First-principles data

With r2SCAN+rVV10, we obtain for CdLi2SiS4 [Pmn21, no. 31] an E_form of -1.1 eV/atom.
With r2SCAN+rVV10, we obtain for CdNa4Sb2 [R-3m, no. 166] an E_form of -0.4 eV/atom.
Calculations on NiPS [Pmn21, no. 31] with r2SCAN yield an E_form of -0.4 eV/atom.
With PBE, we obtain for Cd2AuNa3S2 [R-3m, no. 166] an E_form of -0.7 eV/atom.
With r2SCAN+rVV10, we obtain for SrZrN2 [P4/nmm] an E_form of -1.6 eV/atom.
Calculations on Na2Si4O9 [P-1] with r2SCAN+rVV10 yield an E_form of -2.8 eV/atom.
Calculations on Ag2TlNaCl4 [Pmmm, no. 47] with r2SCAN yield an E_form of -1.1 eV/atom.
Calculations on InBP2O8 [I-4, no. 82] with r2SCAN yield an E_form of -2.3 eV/atom.
Calculations on Co2SrSiP [I4mm, no. 107] with r2SCAN+rVV10 yield an E_form of -0.7 eV/atom.
With r2SCAN+rVV10, we obtain for ZrNBr [I-4m2] an E_form of -1.8 eV/atom.
Calculations on BeI2Cl4 [P-4] with rev-vdW-DF2 yield an E_form of -0.7 eV/atom.
Calculations on Cu2BaLi4 [P4/mmm, no. 123] with r2SCAN yield an E_form of 0.1 eV/atom.